First-principles data

Calculations on the reaction Rh(cod)(Cp)* → Rh(Cp)* + cod* on Rh(111) precovered with 1.3 (Cp) per nm² (1.57 nm² cell, cod: 1,5-cyclooctadiene) with RPBE//rev-vdW-DF2 (remark: DFT didn't follow the whole path; the clean surface's value is doubtful) yield a transition-state destabilization relative to the clean surface, both energies referenced to the gas (positive = less stable) of 0.42 eV.